DFT results

We ran DFT-r2SCAN on GaCu2SmSr2O7 (space group Ima2) and found that its E(VB) − E(VB−1) in the spin channel of the valence-band maximum is 0.00 eV.

When BaFeB2O6 (space group P-1) is calculated with r2SCAN+U, the E(VB) − E(VB−1) in the spin channel of the valence-band maximum is 0.11 eV.

When ScAg2SrF8 (space group P-1) is calculated with DFT-r2SCAN, the E(VB) − E(VB−1) in the spin channel of the valence-band maximum is 0.31 eV.

We ran DFT-r2SCAN on ReKCsF6 (space group P-31c) and found that its E(VB) − E(VB−1) in the spin channel of the valence-band maximum is 0.00 eV.

When PuScK2Te4 (space group P2/m) is calculated with r2SCAN+rVV10, the E(VB) − E(VB−1) in the spin channel of the valence-band maximum is 0.17 eV.

When cobalt metaphosphate (CoP2O6) (space group C2/c) is calculated with r2SCAN+U, the E(VB) − E(VB−1) in the spin channel of the valence-band maximum is 0.00 eV.

We ran r2SCAN+U on CoNa2F4 (space group Pbam) and found that its E(VB) − E(VB−1) in the spin channel of the valence-band maximum is 0.07 eV.

When K3Mn2SnCl9 (space group P-3m1) is calculated with r2SCAN+U+rVV10, the E(VB) − E(VB−1) in the spin channel of the valence-band maximum is 1.08 eV.